DFT results

1. gallium mononitride, B–vacancy complex (B_{Ga}–Vac_{Ga}), charge 0, C1 symmetry, local vibrational mode: the highest of 6: r2SCAN meta-GGA (remark: the ground state's spin is unsure) isotope shift of the harmonic wavenumber (¹⁰B in place of ¹¹B at the defect's B) 20.9 cm-1, isotope shift of the harmonic wavenumber (¹⁵N in place of ¹⁴N at an N 1.59 Å from the defect's B) -4.7 cm-1